Calculated properties

compound	space group	method	remark	result
EuPtBr6	C2/c	DFT-HSE06	-	calculated smallest valence-to-conduction band separation at the same k-point 0.99 eV
MnGaSe3	C2/m	DFT-HSE06	-	calculated smallest valence-to-conduction band separation at the same k-point 0.65 eV
Ba2ScO3Br	P4/nmm	DFT-HSE06	-	calculated smallest valence-to-conduction band separation at the same k-point 5.21 eV; calculated energy gap including spin-orbit interaction 5.00 eV
K3La3TiS8	R-3m	DFT-HSE06	-	calculated smallest valence-to-conduction band separation at the same k-point 2.48 eV; calculated energy gap including spin-orbit interaction 2.44 eV
K2UTiN4	P2/m	DFT-r2SCAN	-	calculated smallest valence-to-conduction band separation at the same k-point 1.03 eV; calculated energy gap including spin-orbit interaction 0.58 eV
MgAl2Te2Se2	C2	DFT-HSE06	-	calculated smallest valence-to-conduction band separation at the same k-point 2.79 eV; calculated energy gap including spin-orbit interaction 2.64 eV; calculated min. direct gap (incl. SOC) 2.64 eV
CaNbO2N	Pmc2_1	DFT-r2SCAN	-	calculated smallest valence-to-conduction band separation at the same k-point 2.25 eV
K3HoSi3O9	Pmn2_1	DFT-r2SCAN	4f levels left out	calculated smallest valence-to-conduction band separation at the same k-point 4.54 eV
CuSeO3	C2/m	r²SCAN+U+rVV10	-	calculated smallest valence-to-conduction band separation at the same k-point 1.83 eV
EuCl3·6H2O	P2/c	DFT-HSE06	-	calculated smallest valence-to-conduction band separation at the same k-point 3.07 eV
AuCl2	P-1	DFT-HSE06	-	calculated smallest valence-to-conduction band separation at the same k-point 1.81 eV; calculated energy gap including spin-orbit interaction 1.39 eV; calculated min. direct gap (incl. SOC) 1.77 eV
Han purple (BaCuSi2O6)	I4_1/acd	DFT-HSE06	-	calculated smallest valence-to-conduction band separation at the same k-point 4.25 eV
W2MoTe2Se4	P3m1	DFT-HSE06	-	calculated smallest valence-to-conduction band separation at the same k-point 0.81 eV; calculated energy gap including spin-orbit interaction 0.49 eV; calculated min. direct gap (incl. SOC) 0.49 eV
NaAg2I3	Cc	r²SCAN+rVV10	-	calculated smallest valence-to-conduction band separation at the same k-point 2.37 eV; calculated energy gap including spin-orbit interaction 2.19 eV
Sr3MgIrO6	R-3c	DFT-HSE06	-	calculated smallest valence-to-conduction band separation at the same k-point 1.48 eV
CaGeSeO6	P-31c	DFT-HSE06	-	calculated smallest valence-to-conduction band separation at the same k-point 5.09 eV; calculated energy gap including spin-orbit interaction 5.00 eV
C8H13ClN2O4Pd	P2_1/m	DFT-HSE06	-	calculated smallest valence-to-conduction band separation at the same k-point 5.42 eV; calculated energy gap including spin-orbit interaction 5.38 eV
Ag3TaSe2S2	Cmm2	DFT-HSE06	-	calculated smallest valence-to-conduction band separation at the same k-point 3.06 eV; calculated energy gap including spin-orbit interaction 2.54 eV; calculated min. direct gap (incl. SOC) 3.02 eV
GaV3O9	C2/c	GW (G₀W₀@r²SCAN)	-	calculated smallest valence-to-conduction band separation at the same k-point 4.59 eV; Z_VBM 0.72; CBM quasiparticle weight Z 0.73; calculated energy gap including spin-orbit interaction 4.55 eV; calculated min. direct gap (incl. SOC) 4.58 eV
CaAcAl3O7	Cmm2	DFT-r2SCAN	-	calculated smallest valence-to-conduction band separation at the same k-point 4.94 eV; calculated energy gap including spin-orbit interaction 4.75 eV
Ra2CdPoO6	Fm-3m	DFT-HSE06	-	calculated smallest valence-to-conduction band separation at the same k-point 0.78 eV; calculated energy gap including spin-orbit interaction 0.79 eV; calculated min. direct gap (incl. SOC) 0.79 eV
BaEuI4	C2/c	DFT-HSE06	-	calculated smallest valence-to-conduction band separation at the same k-point 3.74 eV; calculated energy gap including spin-orbit interaction 3.42 eV
C13H10ClNO	P-1	DFT-HSE06	-	calculated smallest valence-to-conduction band separation at the same k-point 4.02 eV; calculated energy gap including spin-orbit interaction 4.00 eV
Cs2LiInCl6	R-3m	DFT-HSE06	-	calculated smallest valence-to-conduction band separation at the same k-point 4.83 eV; calculated energy gap including spin-orbit interaction 4.83 eV
CsNa2Sb	Pmmn	DFT-HSE06	-	calculated smallest valence-to-conduction band separation at the same k-point 1.02 eV; calculated energy gap including spin-orbit interaction 0.92 eV; calculated min. direct gap (incl. SOC) 0.92 eV
KNa2NpCl6	R3	DFT-HSE06	-	calculated smallest valence-to-conduction band separation at the same k-point 3.85 eV
Zn(H2PO2)2	Pmma	GW (G₀W₀@r²SCAN)	-	calculated smallest valence-to-conduction band separation at the same k-point 7.67 eV; Z_VBM 0.80; CBM quasiparticle weight Z 0.86; calculated energy gap including spin-orbit interaction 7.38 eV; calculated min. direct gap (incl. SOC) 7.67 eV
K2TaSbO6	Fm-3m	DFT-HSE06	-	calculated smallest valence-to-conduction band separation at the same k-point 4.48 eV; calculated energy gap including spin-orbit interaction 4.43 eV; calculated min. direct gap (incl. SOC) 4.47 eV
CaMnTi2O6	P4_2mc	DFT-HSE06	-	calculated smallest valence-to-conduction band separation at the same k-point 2.83 eV
Tl2Mn2Br7	P-1	r²SCAN+U+rVV10	-	calculated smallest valence-to-conduction band separation at the same k-point 0.38 eV; calculated energy gap including spin-orbit interaction 0.05 eV
Cs2SnO12H6	P-3	DFT-HSE06	-	calculated smallest valence-to-conduction band separation at the same k-point 4.91 eV; calculated energy gap including spin-orbit interaction 4.90 eV; calculated min. direct gap (incl. SOC) 4.91 eV
MgTiRhIn	F-43m	DFT-HSE06	-	calculated smallest valence-to-conduction band separation at the same k-point 1.62 eV; calculated energy gap including spin-orbit interaction 0.79 eV